- MgZnTe₂ (#160): r2SCAN+rVV10 distance to the next valence band 0.00 eV
- C11H12O5 (P-1): r2SCAN+rVV10 distance to the next valence band 0.05 eV
- Cu₄I₂BrCl (#121): r2SCAN distance to the next valence band 0.00 eV
- Sr₆Si₂NF (#225): r2SCAN+rVV10 distance to the next valence band 0.00 eV
- NaSrPS₄ (#11): r2SCAN+rVV10 distance to the next valence band 0.12 eV
- B₄H₁₀ (#14): r2SCAN+rVV10 distance to the next valence band 0.00 eV
- LiIn4Cl5 (I4/m): r2SCAN+rVV10 distance to the next valence band 0.00 eV
- ThTi2O6 (C2/c): r2SCAN distance to the next valence band 0.01 eV
- orthorhombic antiperovskite Sr₃SiO: r2SCAN+rVV10 distance to the next valence band 0.00 eV
- K₂Cu₄Sc₄S₉ (#12): r2SCAN distance to the next valence band 0.08 eV
- NaTlGeF6 (P312): r2SCAN distance to the next valence band 1.48 eV
- Na₂SrCeS₄ (#10): r2SCAN distance to the next valence band 0.09 eV
- NaTl2RhF6 (Fm-3m): r2SCAN distance to the next valence band 0.00 eV
- K₂HfBr₄Cl₂ (#12): r2SCAN+rVV10 distance to the next valence band 0.13 eV
- ZnH₂C₄O₄ (#15): r2SCAN distance to the next valence band 0.00 eV
- C8H8F4I2N2 (P21/c): r2SCAN+rVV10 distance to the next valence band 0.00 eV
- Zr₂Sb₂S₇ (#44): r2SCAN+rVV10 distance to the next valence band 0.06 eV
- ZnAlSbTe (#160): r2SCAN+rVV10 distance to the next valence band 0.00 eV
- C₈H₁₂MgN₂O₈ (#14): r2SCAN+rVV10 distance to the next valence band 0.06 eV
- CsSbCl₄ (#12): r2SCAN+rVV10 distance to the next valence band 0.05 eV
- Ag₂Bi₂PdO₆ (#12): r2SCAN distance to the next valence band 0.33 eV
- RbNaPbF₆ (#149): r2SCAN distance to the next valence band 0.00 eV
- cubic BaSnO3 (Pm-3m): r2SCAN distance to the next valence band 0.00 eV
- CsLi₂SbS₄ (#121): r2SCAN+rVV10 distance to the next valence band 0.00 eV
- CaZn(AsO₄)F (#15): r2SCAN distance to the next valence band 0.03 eV
- Li₄PdP₂S₈ (#2): r2SCAN distance to the next valence band 0.12 eV
- Ag3Sb3O6(PO4)2 (P21/c): r2SCAN distance to the next valence band 0.00 eV
- CsSm(SeO3)2 (C2/c): r2SCAN distance to the next valence band 0.00 eV
- BiCuSe₂ (#62): r2SCAN+rVV10 distance to the next valence band 0.00 eV
- MgZn₇Se₈ (#216): r2SCAN distance to the next valence band 0.00 eV
- kieserite-type MgSeO₄·H₂O: r2SCAN distance to the next valence band 0.07 eV
- TcC4H6S4 (C2/m): r2SCAN+rVV10 distance to the next valence band 0.02 eV